Simulation summary

## bare Ru(0001), Cr atom (in C4CrO4; bonded to 4 C, and to 3 Ru of the surface) of reacted Cr(CO)6 (split into C4CrO4 (on Ru) and 2 × CO (on Ru)), coverage 0.99 per nm²
r2SCAN+rVV10 results
remark: other products may be lower
shortest Cr–C bond length: 1.87 angstrom
longest Cr-C bond distance: 1.91 angstrom
length of the shortest bond from chromium to surface ruthenium: 2.38 angstrom
longest Cr–Ru bond length to the surface: 2.72 angstrom
vertical distance above the highest heavy atom of the adsorbate-free surface: 2.1 angstrom